Calculated properties

formula  symmetry  system  theory  result
Pb3S2Se  I4/mmm  +2.4% biaxial strain in the (001) plane, other dimensions held  PBE  hole effective mass mh* harmonically averaged over directions 0.170 mₑ; E(ε) − E(0) 12.09 meV/atom; mean in-plane stress (negative in compression) 2.751 GPa
tungsten ditelluride  -  2D sheet, strained +0.8% along both in-plane axes  PBE0@PBE  conduction band minimum below the vacuum level 2.94 eV